First-principles data

According to BLYP, the (110) surface of V2Mo13 (P-1) (8.3 Å film) has a work function φ of 3.05 eV. According to DFT (PBEsol), NiSn<sub>3</sub> (0001) (P6<sub>3</sub>/m, no. 176) (7.9 Å thick layer) has a work function φ of 4.14 eV. At the BEEF-vdW level, a substitutional Ta impurity at the W site (Ta<sub>W</sub>) in a sheet of Ag<sub>2</sub>Se<sub>4</sub>W (on 1 of 4 sublattice sites) shows a work function φ of 5.74 eV. At the optB86b-vdW level, an ultrathin sheet of SeTeZr (P6<sub>3</sub>mc, no. 186) (5-layer-thick film) shows a work function φ of 5.05 eV. According to DFT (PBEsol), Au<sub>3</sub>Sn<sub>2</sub> (010) (Fdd2, no. 43) (3.5 Å thick layer) has a work function φ of 4.43 eV. At the HSE06 hybrid DFT level, Ag<sub>8</sub>Y<sub>3</sub> (110) (C2/m, no. 12) (7.6 Å thick layer) (remark: doubtful: the cells may differ in a second way, such as a distortion that only some of them made, so their differences needn't come from the stated change) shows a work function φ of 3.68 eV. At the r2SCAN meta-GGA level, AgAuZr<sub>4</sub> (110) (P4/mmm, no. 123) (4.6 Å thick layer) shows a work function φ of 3.98 eV. At the r2SCAN meta-GGA level, ordered InSe<sub>0.5</sub>S<sub>0.5</sub> (100) (P2/m, no. 10) (9.3 Å thick layer) shows a work function φ of 5.08 eV. According to r2SCAN meta-GGA, Mo<sub>4</sub>W<sub>5</sub> (110) (I4/mmm, no. 139) (13.3 Å thick layer) has a work function φ of 4.65 eV. According to DFT-LDA, Ir<sub>4</sub>Mo<sub>5</sub>Ni (101) (P4/mmm, no. 123) (10.8 Å thick layer) has a work function φ of 4.22 eV. At the r2SCAN meta-GGA level, Ba<sub>2</sub>Zn (110) (I4/mmm, no. 139) (14.3 Å thick layer) shows a work function φ of 2.45 eV. At the HSE06 hybrid DFT level, a (110)-oriented film of RhTi<sub>2</sub>W (approx. thickness 9 Å, Cr instead of the outermost Ti) (remark: doubtful) shows a work function φ of 4.32 eV. According to SOGGA, Ca<sub>2</sub>Rh (101) (I4/mcm, no. 140) (11.5 Å thick layer) has a work function φ of 2.92 eV. According to DFT-LDA, CN<sub>2</sub>NbZr<sub>2</sub> (001) (I4/mmm, no. 139) (13.7 Å thick layer) has a work function φ of 2.54 eV. At the BEEF-vdW level, the (010) surface of Sc6As2S (C2/m) (5.6 Å film) shows a work function φ of 3.58 eV. According to r²SCAN+D3(BJ)-ATM+SOC, Ga<sub>4</sub>HfV<sub>2</sub> (101) (I4/mmm, no. 139) (4.0 Å thick layer) has a work function φ of 4.67 eV. According to DFT (PBEsol), BaIn<sub>3</sub>Mg (100) (I-4m2, no. 119) (7.2 Å thick layer) has a work function φ of 3.66 eV. At the HSE06 hybrid DFT level, the (10-10) surface of Hf3Cu4Si2 (P-62m) (10.8 Å film) shows a work function φ of 3.41 eV. At the DFT-LDA level, AsCTi<sub>2</sub> (11-20) (R-3m, no. 166) (4.8 Å thick layer) shows a work function φ of 4.54 eV. According to MS-PBEl, the (100) surface of AgSO4 (I-4) (11.7 Å film) has a work function φ of 7.17 eV. At the DFT (PBEsol) level, AlCu<sub>2</sub>Pt (010) (C2/m, no. 12) (6.9 Å thick layer) shows a work function φ of 4.50 eV. According to DFT (PBEsol), In<sub>2</sub>Ir<sub>3</sub>V (101) (P4/mmm, no. 123) (5.6 Å thick layer) has a work function φ of 4.41 eV. According to r²SCAN+SOC, AuHfIn (110) (I4/mmm, no. 139) (7.2 Å thick layer) has a work function φ of 4.29 eV. At the HISS+SOC level, Au<sub>3</sub>Sb<sub>2</sub> (010) (Pbam, no. 55) (4.2 Å thick layer) (remark: doubtful) shows a work function φ of 4.93 eV. According to HSE12s, the (10-10) surface of ZrRhGa (P-62m) (12.5 Å film) has a work function φ of 4.02 eV. At the DFT (PBEsol) level, Au<sub>4</sub>Mg<sub>3</sub>Y<sub>2</sub> (11-20) (P-3m1, no. 164) (9.5 Å thick layer) shows a work function φ of 3.72 eV. At the DFT (PBEsol) level, Ag<sub>3</sub>Cu<sub>7</sub> (110) (P4mm, no. 99) (5.8 Å thick layer) shows a work function φ of 4.69 eV. At the DFT (PBEsol) level, Ir<sub>2</sub>TaZr (110) (P4/mmm, no. 123) (10.5 Å thick layer) shows a work function φ of 4.21 eV. At the DFT-LDA level, a (110)-oriented film of AgAuScY (approx. thickness 10 Å, Cu instead of the outermost Ag) shows a work function φ of 2.89 eV. According to DFT (PBEsol), Pd<sub>3</sub>Pt<sub>4</sub> (010) (Immm, no. 71) (3.9 Å thick layer) has a work function φ of 5.58 eV. At the r2SCAN meta-GGA level, the (10-10) surface of SrPtIn (P-62m) (19.7 Å film) shows a work function φ of 2.49 eV. According to r2SCAN meta-GGA, Ir<sub>5</sub>Pt (110) (P4/mmm, no. 123) (5.8 Å thick layer) has a work function φ of 5.49 eV.